| Crystal | Symmetry | System | Theory | Remark | Result |
|---|---|---|---|---|---|
| ferroelectric orthorhombic HfO2 | - | N_O, O site surrounded by 3 Hf atoms averaging 2.10 Å away, m_tot(q = +2) = 1 μB, m_tot(q = +1) = 0 μB, q = +2 not in its ground-state configuration | DD-r2SCAN | - | configuration-coordinate difference ΔQ between the q = +2 and q = +1 equilibrium geometries 3.27 amu^½ Å; largest atomic displacement between the +2 and +1 charge states 0.25 Å |
| rutile TiO2 | P42/mnm | Ru on Ti's site, net spin 1 μB at charge -1 and 0 μB at charge -2 | r2SCAN | depends on the cell's size | configuration-coordinate difference ΔQ between the q = -1 and q = -2 equilibrium geometries 1.54 amu^½ Å; largest atomic displacement between the -1 and -2 charge states 0.07 Å |